Simulation summary

| Crystal | Case | Functional | Remark | Result |
|---|---|---|---|---|
| CN(ads) on Ir(211) | supercell area of 1.09 nm² | RPBE//rev-vdW-DF2 | the surface itself rearranges; may be far too high, as forms that rebuild the surface were set aside | coverage-dependent average formation energy per adsorbate, θ = 16.4 nm⁻², relative to CH$_4$, NH$_3$ and H$_2$ in the gas phase 3.96 eV |
| an adlayer of SiF on W(110) | 1.14 nm² cell | RPBE//rev-vdW-DF2 | the program warned about an electronic state | coverage-dependent average formation energy per adsorbate, θ = 13.2 nm⁻², relative to HF, SiH$_4$ and H$_2$ in the gas phase -1.56 eV |
| layer of adsorbed (CH$_3$)$_3$CN on Mo/Si-terminated tetragonal MoSi$_2$(110) | supercell area of 1.25 nm² | rev-vdW-DF2 | not checked against measurements | coverage-dependent average formation energy per adsorbate, θ = 0.8 nm⁻², relative to CH$_4$, NH$_3$ and H$_2$ in the gas phase 1.22 eV; coverage-dependent average formation energy per adsorbate, θ = 1.6 nm⁻², relative to CH$_4$, NH$_3$ and H$_2$ in the gas phase 1.35 eV; coverage-dependent average formation energy per adsorbate, θ = 2.4 nm⁻², relative to CH$_4$, NH$_3$ and H$_2$ in the gas phase 1.46 eV; coverage-dependent average formation energy per adsorbate, θ = 3.2 nm⁻², relative to CH$_4$, NH$_3$ and H$_2$ in the gas phase 1.65 eV |
| an adlayer of atomic Br on Rh(111) | 1.01 nm² cell | optB88-vdW//rev-vdW-DF2 | - | adsorbate formation energy averaged over the layer, 8.9 nm⁻², with the chemical potential set by Br$_2$(g) -1.60 eV; adsorbate formation energy averaged over the layer, 10.9 nm⁻², with the chemical potential set by Br$_2$(g) -1.19 eV; adsorbate formation energy averaged over the layer, 11.9 nm⁻², with the chemical potential set by Br$_2$(g) -1.05 eV |